Simulation summary

| formula | system | theory | remark | result |
|---|---|---|---|---|
| InGaZnO4 in a low-density amorphous state at 5.24 g/cm³ | O atom (neighbours Ga at 1.83 Å (which has 4 O), Zn at 1.91 Å (3 O), In at 2.14 Å (6 O)), defect-free quenched configuration #3, spectral broadening 1 eV, measured ZnO peak used as the energy calibration standard | LAK with a full core hole on r2SCAN geometries | such values missed their lab check; a learned potential made the glass | O K-edge absorption threshold (taken at a cross-section of 0.25 Mb) 532.12 eV; normalized first moment of the O K-edge XAS spectrum over 528–548 eV 538.36 eV; O K-edge XANES peak energy (peak 1 of 3) 533.6 eV; O K-edge NEXAFS peak energy (2nd peak out of 3) 538.5 eV; O K-edge XAS peak energy E_peak (3rd of 3) 541.7 eV |
| amorphous multicomponent oxide with In, Ga and Zn cations in a mole ratio of 2:1:1 | O atom (neighbours Ga at 1.89 Å (which has 5 O), Ga at 1.94 Å (5 O), In at 2.05 Å (6 O)), defect-free quenched configuration #4, spectral broadening 1 eV, measured ZnO peak used as the energy calibration standard | r2SCAN with half a core hole | such values missed their lab check; a learned potential made the glass | O K-edge absorption threshold (taken at a cross-section of 0.25 Mb) 532.10 eV; normalized first moment of the O K-edge XAS spectrum over 528–548 eV 539.54 eV; O K-edge XANES peak energy (peak 1 of 3) 534.3 eV; O K-edge NEXAFS peak energy (2nd peak out of 3) 541.8 eV; O K-edge XAS peak energy E_peak (3rd of 3) 545.1 eV |
| amorphous InGaO_x (In/Ga = 3/1) | O atom (neighbours Ga at 1.88 Å (which has 4 O), In at 2.16 Å (6 O), In at 2.25 Å (5 O), In at 2.25 Å (6 O)), defect-free quenched configuration #3, spectral broadening 1 eV, measured ZnO peak used as the energy calibration standard | r2SCAN with half a core hole | such values missed their lab check; a learned potential made the glass | O K-edge absorption threshold (taken at a cross-section of 0.25 Mb) 532.00 eV; normalized first moment of the O K-edge XAS spectrum over 528–548 eV 538.91 eV; O K-edge XANES peak energy (peak 1 of 2) 536.0 eV; O K-edge NEXAFS peak energy (2nd peak out of 2) 538.7 eV |
| amorphous multicomponent oxide with In, Ga and Zn cations in a mole ratio of 2:1:2 | O atom (neighbours Ga at 1.80 Å (which has 4 O), Zn at 1.91 Å (4 O), Zn at 1.94 Å (4 O); 3.54 Å from the defect) at an O vacancy (charge +2; the missing O was bonded to 1 In and 3 Zn; nearest metals Zn at 1.8 Å, Zn at 2.7 Å, In at 3.1 Å, Zn at 3.5 Å and Ga at 3.6 Å), 1 eV broadening applied, energy calibrant: measured ZnO peak | r2SCAN with half a core hole | such values missed their lab check; a learned potential made the glass; includes a lasting rearrangement of the glass | O K-edge absorption threshold (taken at a cross-section of 0.25 Mb) 532.13 eV; normalized first moment of the O K-edge XAS spectrum over 528–548 eV 539.04 eV; O K-edge XANES peak energy (peak 1 of 2) 536.0 eV; O K-edge NEXAFS peak energy (2nd peak out of 2) 542.1 eV |
| amorphous multicomponent oxide with In, Ga and Zn cations in a mole ratio of 3:1:1 | O atom (neighbours Ga at 1.85 Å (which has 4 O), In at 2.15 Å (6 O), In at 2.18 Å (6 O); 3.21 Å from the defect) at an O vacancy (charge 0; the missing O was bonded to 2 In and 1 Ga; nearest metals Ga at 1.6 Å, In at 1.9 Å, In at 2.6 Å, In at 3.5 Å and In at 3.7 Å), 1 eV broadening applied, energy calibrant: measured ZnO peak | r2SCAN with half a core hole | such values missed their lab check; a learned potential made the glass; it may ionize in a larger cell | O K-edge absorption threshold (taken at a cross-section of 0.25 Mb) 531.75 eV; normalized first moment of the O K-edge XAS spectrum over 528–548 eV 538.45 eV; O K-edge XANES peak energy (peak 1 of 2) 534.3 eV; O K-edge NEXAFS peak energy (2nd peak out of 2) 539.2 eV |
| non-crystalline In2O3 | hydroxyl's O at interstitial H (charge +1) | r2SCAN with a full core hole | such values missed their lab check; a learned potential made the glass; some sites aren't minima in HSE06; some sites include a lasting rearrangement of the glass | O K-edge XAS onset energy averaged over 16 sites (at a cross section of 0.25 Mb, broadened by 1 eV, aligned to the experimental ZnO peak) 533.16 eV; min E_onset of the O K edge (16 sites, σ_abs = 0.25 Mb, broadening 1 eV, aligned to exp. ZnO peak) 532.54 eV; maximum O K-edge absorption onset over 16 sites (cross-section threshold 0.25 Mb, 1 eV broadening, calibrated to the measured ZnO peak) 533.76 eV; 1σ(E_onset) for O K-edge absorption over 16 sites 0.34 eV; photon energy at which the O K-edge absorption cross-section rises to 0.25 Mb (mean of the 4 sites where the absorber is bonded to 2 In, 1 eV broadening, calibrated on the experimental ZnO peak) 532.78 eV; photon energy at which the O K-edge absorption cross-section rises to 0.25 Mb (mean of the 11 sites where the absorber is bonded to 3 In, 1 eV broadening, calibrated on the experimental ZnO peak) 533.28 eV |
| non-crystalline Ga2O3 | O atom (neighbours Ga at 1.85 Å (which has 4 O), Ga at 1.85 Å (5 O), Ga at 2.08 Å (6 O)), defect-free quenched configuration #1, spectral broadening 1 eV, measured ZnO peak used as the energy calibration standard | r2SCAN with a full core hole | such values missed their lab check; a learned potential made the glass | O K-edge absorption threshold (taken at a cross-section of 0.25 Mb) 532.54 eV; normalized first moment of the O K-edge XAS spectrum over 528–548 eV 538.73 eV; O K-edge XANES peak energy (peak 1 of 4) 534.9 eV; O K-edge NEXAFS peak energy (2nd peak out of 4) 538.9 eV; O K-edge XAS peak energy E_peak (3rd of 4) 540.7 eV; oxygen K-edge absorption peak energy (4th of 4 peaks) 544.8 eV |
| amorphous multicomponent oxide with In, Ga and Zn cations in a mole ratio of 10:1:1 | O atom (neighbours In at 2.04 Å (which has 5 O), In at 2.14 Å (6 O), In at 2.17 Å (6 O)), lower-energy rearrangement of defect-free quenched sample 3, with a broadening of 1 eV, photon energies calibrated to the peak measured for ZnO | r2SCAN with half a core hole | such values missed their lab check; a learned potential made the glass | O K-edge absorption threshold (taken at a cross-section of 0.25 Mb) 531.31 eV; normalized first moment of the O K-edge XAS spectrum over 528–548 eV 538.38 eV; O K-edge XANES peak energy (peak 1 of 3) 533.3 eV; O K-edge NEXAFS peak energy (2nd peak out of 3) 535.9 eV; O K-edge XAS peak energy E_peak (3rd of 3) 539.4 eV |
| amorphous InZnO_x (In/Zn = 1/1) | mean spectrum of 8 random O atoms, defect-free quenched configuration #2, spectral broadening 1 eV, measured ZnO peak used as the energy calibration standard | LAK with a full core hole on r2SCAN geometries | such values missed their lab check; a learned potential made the glass | O K-edge absorption threshold (taken at a cross-section of 0.25 Mb) 531.22 eV; normalized first moment of the O K-edge XAS spectrum over 528–548 eV 538.12 eV; O K-edge XANES peak energy (peak 1 of 2) 533.3 eV; O K-edge NEXAFS peak energy (2nd peak out of 2) 537.3 eV |
| amorphous InGaO_x (In/Ga = 1/1) | O atom (neighbours Ga at 1.90 Å (which has 4 O), Ga at 1.96 Å (4 O), In at 2.27 Å (5 O), In at 2.32 Å (5 O); 2.5 Å from the defect) at an O vacancy (charge +2; the missing O was bonded to 1 In and 2 Ga; nearest metals In at 2.1 Å, Ga at 2.2 Å, Ga at 2.3 Å, Ga at 2.7 Å and Ga at 3.2 Å), 1 eV broadening applied, energy calibrant: measured ZnO peak | LAK with a full core hole on r2SCAN geometries | such values missed their lab check; a learned potential made the glass; includes a lasting rearrangement of the glass | O K-edge absorption threshold (taken at a cross-section of 0.25 Mb) 532.45 eV; normalized first moment of the O K-edge XAS spectrum over 528–548 eV 538.44 eV; O K-edge XANES peak energy (peak 1 of 2) 534.7 eV; O K-edge NEXAFS peak energy (2nd peak out of 2) 538.8 eV |
| amorphous multicomponent oxide with In, Ga and Zn cations in a mole ratio of 5:1:6 | O atom (neighbours Zn at 1.97 Å (which has 5 O), In at 2.04 Å (6 O), In at 2.15 Å (5 O), Zn at 2.41 Å (5 O)), defect-free quenched configuration #4, spectral broadening 1 eV, measured ZnO peak used as the energy calibration standard | r2SCAN with a full core hole | such values missed their lab check; a learned potential made the glass | O K-edge absorption threshold (taken at a cross-section of 0.25 Mb) 531.21 eV; normalized first moment of the O K-edge XAS spectrum over 528–548 eV 538.34 eV; O K-edge XANES peak energy (peak 1 of 4) 532.8 eV; O K-edge NEXAFS peak energy (2nd peak out of 4) 535.3 eV; O K-edge XAS peak energy E_peak (3rd of 4) 541.1 eV; oxygen K-edge absorption peak energy (4th of 4 peaks) 544.1 eV |
| amorphous multicomponent oxide with In, Ga and Zn cations in a mole ratio of 1:2:1 | O atom (neighbours In at 2.06 Å (which has 5 O), In at 2.06 Å (5 O), In at 2.11 Å (5 O)), defect-free quenched configuration #1, spectral broadening 1 eV, measured ZnO peak used as the energy calibration standard | LAK with a full core hole on r2SCAN geometries | such values missed their lab check; a learned potential made the glass | O K-edge absorption threshold (taken at a cross-section of 0.25 Mb) 531.34 eV; normalized first moment of the O K-edge XAS spectrum over 528–548 eV 538.27 eV; O K-edge XANES peak energy (peak 1 of 5) 532.6 eV; O K-edge NEXAFS peak energy (2nd peak out of 5) 534.9 eV; O K-edge XAS peak energy E_peak (3rd of 5) 536.7 eV; oxygen K-edge absorption peak energy (4th of 5 peaks) 539.5 eV |
| amorphous multicomponent oxide with In, Ga and Zn cations in a mole ratio of 4:1:1 | O atom (neighbours In at 2.05 Å (which has 5 O), In at 2.08 Å (6 O), In at 2.11 Å (6 O)), defect-free quenched configuration #3, spectral broadening 1 eV, measured ZnO peak used as the energy calibration standard | LAK with a full core hole on r2SCAN geometries | such values missed their lab check; a learned potential made the glass | O K-edge absorption threshold (taken at a cross-section of 0.25 Mb) 531.44 eV; normalized first moment of the O K-edge XAS spectrum over 528–548 eV 538.15 eV; O K-edge XANES peak energy (peak 1 of 2) 533.2 eV; O K-edge NEXAFS peak energy (2nd peak out of 2) 536.8 eV |
| amorphous multicomponent oxide with In, Ga and Zn cations in a mole ratio of 5:1:3 | O atom (neighbours Ga at 1.87 Å (which has 4 O), Zn at 1.98 Å (4 O), In at 2.14 Å (5 O), Zn at 2.31 Å (4 O)), defect-free quenched configuration #4, spectral broadening 1 eV, measured ZnO peak used as the energy calibration standard | LAK with a full core hole on r2SCAN geometries | such values missed their lab check; a learned potential made the glass | O K-edge absorption threshold (taken at a cross-section of 0.25 Mb) 532.14 eV; normalized first moment of the O K-edge XAS spectrum over 528–548 eV 538.33 eV; O K-edge XANES peak energy (peak 1 of 2) 534.9 eV; O K-edge NEXAFS peak energy (2nd peak out of 2) 543.4 eV |
| amorphous In-Ga-Zn oxide (In:Ga:Zn = 4:2:3) | O atom (neighbours Ga at 1.82 Å (which has 4 O), In at 2.06 Å (5 O), In at 2.15 Å (5 O)), defect-free, quenched sample 4, 1 eV broadening, energy scale calibrated to ZnO's measured peak | r2SCAN with a full core hole | such values missed their lab check; a learned potential made the glass | O K-edge absorption threshold (taken at a cross-section of 0.25 Mb) 531.78 eV; normalized first moment of the O K-edge XAS spectrum over 528–548 eV 538.83 eV; O K-edge XANES peak energy (peak 1 of 3) 533.2 eV; O K-edge NEXAFS peak energy (2nd peak out of 3) 538.2 eV; O K-edge XAS peak energy E_peak (3rd of 3) 541.8 eV |
| amorphous multicomponent oxide with In, Ga and Zn cations in a mole ratio of 3:1:2 | O atom (neighbours Ga at 1.90 Å (which has 5 O), In at 2.04 Å (5 O), In at 2.20 Å (6 O)), defect-free quenched configuration #2, spectral broadening 1 eV, measured ZnO peak used as the energy calibration standard | LAK with a full core hole on r2SCAN geometries | such values missed their lab check; a learned potential made the glass | O K-edge absorption threshold (taken at a cross-section of 0.25 Mb) 531.57 eV; normalized first moment of the O K-edge XAS spectrum over 528–548 eV 538.11 eV; O K-edge XANES peak energy (peak 1 of 3) 534.1 eV; O K-edge NEXAFS peak energy (2nd peak out of 3) 537.2 eV; O K-edge XAS peak energy E_peak (3rd of 3) 541.3 eV |
| amorphous multicomponent oxide with In, Ga and Zn cations in a mole ratio of 1:1:4 | O atom (neighbours Zn at 1.86 Å (which has 4 O), Zn at 1.89 Å (4 O), In at 2.08 Å (5 O)), defect-free quenched configuration #4, spectral broadening 1 eV, measured ZnO peak used as the energy calibration standard | r2SCAN with a full core hole | such values missed their lab check; a learned potential made the glass | O K-edge absorption threshold (taken at a cross-section of 0.25 Mb) 531.52 eV; normalized first moment of the O K-edge XAS spectrum over 528–548 eV 538.45 eV; O K-edge XANES peak energy (peak 1 of 3) 534.7 eV; O K-edge NEXAFS peak energy (2nd peak out of 3) 536.8 eV; O K-edge XAS peak energy E_peak (3rd of 3) 546.8 eV |
| amorphous multicomponent oxide with In, Ga and Zn cations in a mole ratio of 1:3:6 | O atom (neighbours Zn at 1.86 Å (which has 4 O), Zn at 1.90 Å (4 O), Zn at 1.92 Å (4 O)), defect-free quenched configuration #1, spectral broadening 1 eV, measured ZnO peak used as the energy calibration standard | r2SCAN with a full core hole | such values missed their lab check; a learned potential made the glass | O K-edge absorption threshold (taken at a cross-section of 0.25 Mb) 531.66 eV; normalized first moment of the O K-edge XAS spectrum over 528–548 eV 538.45 eV; O K-edge XANES peak energy (peak 1 of 3) 534.4 eV; O K-edge NEXAFS peak energy (2nd peak out of 3) 536.9 eV; O K-edge XAS peak energy E_peak (3rd of 3) 542.7 eV |
| amorphous InZnO_x (In/Zn = 1/3) | O atom (neighbours Zn at 1.96 Å (which has 4 O), Zn at 1.98 Å (4 O), Zn at 2.00 Å (4 O), Zn at 2.00 Å (4 O)), defect-free quenched configuration #4, spectral broadening 1 eV, measured ZnO peak used as the energy calibration standard | LAK with a full core hole on r2SCAN geometries | such values missed their lab check; a learned potential made the glass | O K-edge absorption threshold (taken at a cross-section of 0.25 Mb) 532.22 eV; normalized first moment of the O K-edge XAS spectrum over 528–548 eV 538.51 eV; O K-edge XANES peak energy (peak 1 of 4) 535.0 eV; O K-edge NEXAFS peak energy (2nd peak out of 4) 540.9 eV; O K-edge XAS peak energy E_peak (3rd of 4) 543.7 eV; oxygen K-edge absorption peak energy (4th of 4 peaks) 547.1 eV |
| amorphous In-Ga-Zn oxide (In:Ga:Zn = 1:1:2) | O atom (neighbours Ga at 1.84 Å (which has 4 O), Zn at 1.91 Å (4 O), In at 2.12 Å (5 O)), defect-free, quenched sample 3, 1 eV broadening, energy scale calibrated to ZnO's measured peak | r2SCAN with half a core hole | such values missed their lab check; a learned potential made the glass | O K-edge absorption threshold (taken at a cross-section of 0.25 Mb) 532.06 eV; normalized first moment of the O K-edge XAS spectrum over 528–548 eV 538.99 eV; O K-edge XANES peak energy (peak 1 of 2) 533.7 eV; O K-edge NEXAFS peak energy (2nd peak out of 2) 538.6 eV |